Sc(NH3)Br3(010) surface (P-1), terminated by Br over Br, from the bulk band edges by hybrid DFT (HSE06) → ionization potential 7.90 eV
Mn2Ge (P6_3/mmc), dilute B_{Ge} by DFT (r2SCAN) → heat of solution at saturation 1.26 eV, change of volume -9.8 Å³ per solute atom, solute moment 0.1 μB